{"compound": "aqueous conversion of [Ru(NH2OH)(H2O)5]³⁺ (octahedral, doublet, ligand bound by 1 amine N, protonated at O on N) to [Ru(NH2OH)(H2O)5]³⁺ (octahedral, doublet, ligand bound by 1 O on N, protonated at amine N)", "system": "ligand, in any protonation state: hydroxylamine", "method": "PBE0-D3(BJ)/SMD//B3LYP-D4 with no outer waters", "remark": "not checked against measurements", "standard ΔG at 25 °C [kJ mol⁻¹]": 0.6}